{"formula": "aminated monoclinic HfO2(001), with 3.8 bridging NH2 and 3.8 bridging OH per nm²", "case": "C atom (in CO2; bonded to 2 O, and to N of the surface) of reacted CO2 (turned into CH2NO2 (with NH2 from the slab, on Hf)), coverage 0.95 per nm²", "xc": "HSE06 ΔSCF on r2SCAN+rVV10 geometries", "remark": "its lab check passed, but had no case like this; the surface is metastable, as it has a lower form; other products may be lower; less sure, as electrons probably drifted into a level that the hole pulls down", "C 1s binding energy (referenced to the vacuum level of the adsorbate-free surface, calibrated to one measured line) [eV]": 294.54}
{"formula": "(101)-oriented α-cristobalite SiO2 with a single-silanol surface concentration of 4.9 × 10¹⁴ cm⁻²", "case": "C atom (in C5CrO5; bonded to O and Cr; C-O 1.15 Å, C-Cr 1.89 Å; one of 4 alike) of the adsorbed product of the step Cr(CO)6 → Cr(CO)5* + CO, coverage = 0.61/nm2", "xc": "PBEsol ΔSCF on r2SCAN+rVV10 geometries", "remark": "its lab check passed, but had no case like this; the product may have lower forms; less sure, as electrons probably drifted into a level that the hole pulls down", "C 1s binding energy (referenced to the vacuum level of the adsorbate-free surface, calibrated to one measured line) [eV]": 292.34}